[the study of a defect (r2SCAN, against HSE06's band edges)] Y3Si6N11 (space group #100), interstitial cobalt atom (Co_{i}): mid-gap defect formation energy in the most favourable chemical-potential limit = 1.91 eV, interstitial E_f at EF = Eg/2 (elemental chemical potential) = 1.91 eV
[the study of a defect (r2SCAN, against HSE06's band edges, with one trapped carrier's self-interaction removed)] Mg2C3 (space group Pnnm), interstitial P: mid-gap defect formation energy in the most favourable chemical-potential limit = 5.73 eV, interstitial E_f at EF = Eg/2 (elemental chemical potential) = 3.67 eV
[the study of a defect (r2SCAN, against HSE06's band edges, with one trapped carrier's self-interaction removed)] ilmenite magnesium metastannate, zinc-for-tin substitution (ZnSn): mid-gap defect formation energy in the most favourable chemical-potential limit = 2.63 eV
[the study of a defect (r2SCAN, against HSE06's band edges)] Ag2HgSiTe4 (space group I-42m), interstitial Cl: mid-gap defect formation energy in the most favourable chemical-potential limit = 1.58 eV, interstitial E_f at EF = Eg/2 (elemental chemical potential) = -0.15 eV
[the study of a defect (r2SCAN+rVV10, against HSE06's band edges)] Bi4GeSe7 (space group #164), interstitial cobalt atom (Co_{i}): mid-gap defect formation energy in the most favourable chemical-potential limit = 1.15 eV, interstitial E_f at EF = Eg/2 (elemental chemical potential) = 0.51 eV
[the study of a defect (r2SCAN, against HSE06's band edges)] InGa3N4 (space group #8), zinc-for-gallium substitution (ZnGa): mid-gap defect formation energy in the most favourable chemical-potential limit = 0.85 eV
[the study of a defect (r2SCAN, against HSE06's band edges)] Ga3AlP4 (space group #121), interstitial zinc atom (Zn_{i}): mid-gap defect formation energy in the most favourable chemical-potential limit = 2.67 eV, interstitial E_f at EF = Eg/2 (elemental chemical potential) = 2.67 eV
[the study of a defect (r2SCAN, against HSE06's band edges)] InGa2N3 (space group #36), germanium-for-gallium substitution (GeGa): mid-gap defect formation energy in the most favourable chemical-potential limit = -1.08 eV
[the study of a defect (r2SCAN, against HSE06's band edges, with one trapped carrier's self-interaction removed)] Mg2SeS (space group #115), magnesium self-interstitial (Mg_{i}): mid-gap defect formation energy in the most favourable chemical-potential limit = 0.21 eV, interstitial E_f at EF = Eg/2 (elemental chemical potential) = 0.21 eV
[the study of a defect (r2SCAN+rVV10, against HSE06's band edges)] Bi2Ge2S5 (space group P-3m1), Cd on Bi's site: mid-gap defect formation energy in the most favourable chemical-potential limit = -0.27 eV
[the study of a defect (r2SCAN, against HSE06's band edges)] ilmenite-type zinc metatitanate, interstitial sodium atom (Na_{i}): mid-gap defect formation energy in the most favourable chemical-potential limit = 1.41 eV, interstitial E_f at EF = Eg/2 (elemental chemical potential) = -0.07 eV
[the study of a defect (r2SCAN, against HSE06's band edges, with one trapped carrier's self-interaction removed)] Cu2Nb8O21 (space group C2/m), interstitial Cu: mid-gap defect formation energy in the most favourable chemical-potential limit = 1.53 eV, interstitial E_f at EF = Eg/2 (elemental chemical potential) = 1.53 eV
[the study of a defect (r2SCAN, against HSE06's band edges)] Ag3Sn2Ge3P6 (space group I-43m), interstitial Pd: mid-gap defect formation energy in the most favourable chemical-potential limit = 1.69 eV, interstitial E_f at EF = Eg/2 (elemental chemical potential) = 0.53 eV
[the study of a defect (r2SCAN, against HSE06's band edges)] La2Ti2O7 (space group P21), interstitial O: mid-gap defect formation energy in the most favourable chemical-potential limit = 1.87 eV, interstitial E_f at EF = Eg/2 (elemental chemical potential) = 0.77 eV
[the study of a defect (r2SCAN, against HSE06's band edges)] copper vanadium selenide (Cu3VSe4) (space group #215), nickel-for-copper substitution (Ni_{Cu}): mid-gap defect formation energy in the most favourable chemical-potential limit = 0.16 eV
[the study of a defect (r2SCAN+rVV10, against HSE06's band edges)] Hg2CdTe2S (space group #36), interstitial zinc atom (Zn_{i}): mid-gap defect formation energy in the most favourable chemical-potential limit = 1.03 eV, interstitial E_f at EF = Eg/2 (elemental chemical potential) = -0.06 eV
[the study of a defect (r2SCAN, against HSE06's band edges, with one trapped carrier's self-interaction removed)] Hf7SiO16 (space group #1), lanthanum-for-hafnium substitution (LaHf): mid-gap defect formation energy in the most favourable chemical-potential limit = 0.96 eV
[the study of a defect (r2SCAN+rVV10, against HSE06's band edges)] arsenolite (As4O6) (space group Fd-3m), Ge on As's site: mid-gap defect formation energy in the most favourable chemical-potential limit = 1.98 eV
[the study of a defect (r2SCAN, against HSE06's band edges)] AgHg2AlS4 (space group #121), aluminum vacancy (VAl): mid-gap defect formation energy in the most favourable chemical-potential limit = 1.72 eV
[the study of a defect (r2SCAN, against HSE06's band edges)] Zn4Ta2O9 (space group #165), molybdenum-for-tantalum substitution (MoTa): mid-gap defect formation energy in the most favourable chemical-potential limit = -0.27 eV
[the study of a defect (r2SCAN+rVV10, against HSE06's band edges)] CsK2Au3Sb2 (space group #166), interstitial silicon atom (Si_{i}): mid-gap defect formation energy in the most favourable chemical-potential limit = 1.71 eV, interstitial E_f at EF = Eg/2 (elemental chemical potential) = 1.71 eV
[the study of a defect (r2SCAN+rVV10, against HSE06's band edges, with one trapped carrier's self-interaction removed)] CdZn2Se3 (space group #9), copper-for-cadmium substitution (CuCd): mid-gap defect formation energy in the most favourable chemical-potential limit = 0.31 eV, defect formation energy at mid-gap on the lowest-energy site under the most favorable growth conditions = 0.31 eV
[the study of a defect (r2SCAN+rVV10, against HSE06's band edges)] CdBe4Te5 (space group I-4m2), O on Te's site: mid-gap defect formation energy in the most favourable chemical-potential limit = 2.24 eV, defect formation energy at mid-gap on the lowest-energy site under the most favorable growth conditions = 2.24 eV
[the study of a defect (r2SCAN, against HSE06's band edges)] KSi2P3 (space group #15), zinc-for-silicon substitution (ZnSi): mid-gap defect formation energy in the most favourable chemical-potential limit = 1.30 eV
[the study of a defect (r2SCAN, against HSE06's band edges)] Al2O5Sr2 (space group Ima2), substitutional Bi on the Al site: mid-gap defect formation energy in the most favourable chemical-potential limit = 0.77 eV
[the study of a defect (r2SCAN, against HSE06's band edges)] Bi12SnO20 (space group #197), interstitial copper atom (Cu_{i}): mid-gap defect formation energy in the most favourable chemical-potential limit = 1.05 eV, formation energy of interstitial Cu at mid-gap, referenced to elemental Cu = 1.05 eV
[the study of a defect (r2SCAN, against HSE06's band edges)] NiAs-type baria, interstitial fluorine atom (F_{i}): mid-gap defect formation energy in the most favourable chemical-potential limit = 1.12 eV, formation energy of interstitial F at mid-gap, referenced to elemental F = -2.96 eV
[the study of a defect (r2SCAN, against HSE06's band edges, with one trapped carrier's self-interaction removed)] rhombohedral BiAlO3 (space group #161), interstitial gallium atom (Ga_{i}): mid-gap defect formation energy in the most favourable chemical-potential limit = 3.77 eV, interstitial E_f at EF = Eg/2 (elemental chemical potential) = 1.65 eV
[the study of a defect (r2SCAN+rVV10, against HSE06's band edges)] MgHgSeS (space group #160), antimony-for-selenium substitution (SbSe): mid-gap defect formation energy in the most favourable chemical-potential limit = 1.47 eV
[the study of a defect (r2SCAN+rVV10, against HSE06's band edges)] ZnIn4P4S (space group R3m), Co on In's site: mid-gap defect formation energy in the most favourable chemical-potential limit = 1.19 eV
[the study of a defect (r2SCAN, against HSE06's band edges)] Ca4Ta6O19 (space group #197), interstitial lithium atom (Li_{i}): mid-gap defect formation energy in the most favourable chemical-potential limit = -1.48 eV, interstitial E_f at EF = Eg/2 (elemental chemical potential) = -2.73 eV
[the study of a defect (r2SCAN, against HSE06's band edges)] ZnIn2SnSb4 (space group #121), interstitial sulfur atom (S_{i}): mid-gap defect formation energy in the most favourable chemical-potential limit = 2.26 eV, interstitial E_f at EF = Eg/2 (elemental chemical potential) = 0.70 eV